InAg₇O₄ (R3̄m); PBE; hole effective mass (harmonic mean over directions): 0.343 m_0
Ga₅AlP₅As (Cm), pressurized to 1.5 GPa; r2SCAN+rVV10; hole effective mass (harmonic mean over directions): 0.255 m_0
Si2GeN4 (P21/m), +1% uniaxial strain along [100]; LDA; hole effective mass (harmonic mean over directions): 1.145 m_0; total energy per atom referenced to zero strain: 0.871 meV/atom; σ (uniaxial, tension positive): 2.673 GPa
TiO2 (C2221); PBE+U (remark: doubtful); hole effective mass (harmonic mean over directions): 1.518 m_0 [measured: TiO2 (anatase, I41/amd): hole mass 0.8 m_e (298 K)]
Al₂PAs (Pmn2₁); PBEsol+D3(BJ) (remark: doubtful); hole effective mass (harmonic mean over directions): 0.440 m_0
SnPtS₂Se₂, 2D form, under an in-plane biaxial strain of +0.8%; PW91; hole effective mass (harmonic mean over directions): 0.425 m_0
Mg₃CdZn₄O₈ (Pm), uniaxial strain ∥ [001]: -2%; PBE+D4; hole effective mass (harmonic mean over directions): 0.668 m_0
PbZnSe₂ (Cm); r2SCAN+rVV10; hole effective mass (harmonic mean over directions): 0.328 m_0